Calculated properties

[HSE06 (relaxed in HSE06)] one H trapped in an O vacancy in amorphous Ga2O3 (remark: a learned potential made the glass; not checked against measurements): σ(ΔE) over sites per H for vacancy filling from H2(g), q_empty = 0, q_filled = +1, E_F = E_CBM = 0.33 eV, σ(ΔE) over sites per H for vacancy filling from H2(g), q_empty = +2, q_filled = +1, E_F = E_CBM = 0.50 eV
[r2SCAN] interfacial H in the Ru(0001)/β-Si3N4(0001) coincidence-lattice supercell, areal solute density 1/1.58 nm⁻², commensurate 25:3 surface cells, θ = 30°, ε(Si3N4) = 2.6%, 2.6% (remark: not checked against measurements; an idealized interface, with no sites tried inside the Si3N4; may not be fully relaxed): E_seg^FS, interstitial solute from bulk Ru to the Ru fracture surface (negative = bound) = -0.96 eV
[PBEsol] 3-atom W cluster on the bare (001) surface of tetragonal, β-Mo2N-type W2N, lowest-energy geometry found, no chemical reaction with the support (remark: the same calculation in r2SCAN+rVV10 missed its lab check; rests on an intact structure that is metastable against reacting with the surface; the surface is metastable, as it has a lower form): energy gain per atom on clustering of isolated adatoms (positive if clustering is favourable) = 0.64 eV, E_detach (one atom to an isolated adatom) = 1.41 eV, formation energy per metal atom (reference: bulk metal) = 1.84 eV, binding energy per atom relative to free atoms (positive = bound) = 7.30 eV
[r2SCAN-D4//PBE0-D3(BJ)] the gas-phase reaction ReBr → Re + Br (remark: a ground state's spin is unsure; the program warned about an electronic state): bond dissociation enthalpy (BDE) at 298 K = 268.2 kJ mol⁻¹
[r2SCAN] monoclinic hafnium dioxide, vacancy on the O sublattice adjacent to a Sn dopant on a Hf site, 3-fold Hf-coordinated O site, mean distance 2.08 Å, total magnetic moment 1 μB for q = +1 and 0 μB for q = 0 (remark: one charge is never the lowest (negative U); this method missed its lab check): ε(+/0) − E_v = 2.00 eV, E_c − ε(+/0) = 2.58 eV
[HSE06 on r2SCAN geometries] non-crystalline Ga-Zn oxide of metal composition Ga:Zn = 1:1, O atom (bonded to 1 Ga and 3 Zn; to 1 Ga and 2 Zn without the defect; 3.30 Å from the defect) at interstitial H (charge +1; as a hydroxyl; nearest metals Ga at 2.4 Å, Ga at 2.4 Å, Ga at 2.9 Å, Ga at 3.1 Å and Ga at 3.7 Å) (remark: such values missed their lab check; a learned potential made the glass; the sign means little, as η is near 1): ¹⁷O quadrupole coupling constant (C_Q) = 3.17 MHz
[transition-state theory on RPBE//r2SCAN+rVV10] hydrogen-covered Si(001)-(2×1) surface, apart from the reaction site, with one germanium atom directly underneath that site, reaction SiHCl3(g) → SiHCl2* + Cl* (dissociative adsorption) at the two atoms of one dimer (bare Si and bare Si), lateral cell area of 2.36 nm² (remark: r2SCAN+rVV10 missed its lab check on barriers): log₁₀ of the rate of crossing the barrier from the gas, per free site, in s⁻¹, at p = 1 Torr and T = 400 °C = -2.7, log₁₀ of the rate of crossing the barrier from the gas, per free site, in s⁻¹, at p = 1 Torr and T = 600 °C = -1.8, log₁₀ of the rate of crossing the barrier from the gas, per free site, in s⁻¹, at p = 1 Torr and T = 800 °C = -1.1, log₁₀ of the rate of crossing the barrier from the gas, per free site, in s⁻¹, at p = 1 Torr and T = 1000 °C = -0.7
[transition-state theory on RPBE//r2SCAN+rVV10] W(110) with a terrace I density of 3.5 per nm², etch step *WI + *I → WI2(g) (the W is an adatom, and takes I from the terrace), A = 1.13 nm² per surface cell (remark: not checked against measurements; another form of the site takes a further ligand with no barrier; the products lie above the transition state): log10[k(25 °C)/s⁻¹] for crossing the barrier = 10.8, log10[k(250 °C)/s⁻¹] for crossing the barrier = 11.6, log10[k(600 °C)/s⁻¹] for crossing the barrier = 12.0
[r2SCAN] monoclinic indium gallium zinc oxide (P2/m, monoclinic), Ag dopant on a Ga site, chemically ordered cations, lowest-energy relaxed structure in each charge state (remark: not checked against measurements): lowest principal elastic dipole moment at charge 0 (positive sign: defect expands the lattice) = 4.7 eV, intermediate principal elastic dipole component, charge 0 (sign convention: positive = expansive) = 9.9 eV, highest principal component of the elastic dipole tensor, P_max (charge state 0, positive for expansion of the host) = 11.2 eV
[rev-vdW-DF2//r2SCAN+rVV10] bare NiSi(010), in the setting Pnma, whose b is the shortest axis, reaction Ru(tmm)(CO)3 → Ru(tmm)(CO)2* + CO* (Ru(tmm)(CO)3 = tricarbonyl(trimethylenemethane)ruthenium) at a full inhibitor layer of aniline (bound by aniline → C6H6N* + H*; 2.7 per nm²), 1.13 nm² cell (remark: not checked against measurements; from a constrained structure, not a true saddle; the slab has a lower form): apparent barrier (transition state vs. separated reactants) = 0.62 eV, E_a from the adsorbed state = 1.29 eV, ΔE_TS, inhibited minus uninhibited surface, each at its best site = 1.77 eV
[r2SCAN-D4//ωB97X-D3(BJ)] gas-phase reaction e + HfHF3 → HfHF2 + F⁺ + 2e (remark: not checked against measurements): 0 K thermochemical limit for the reaction = 24.63 eV
[B2GP-PLYP-D3(BJ)//ωB97X-D3(BJ)] dissociation of MoO3 into MoO2 and O in the gas phase (remark: not checked against measurements): bond dissociation energy (BDE) at 0 K = 6.12 eV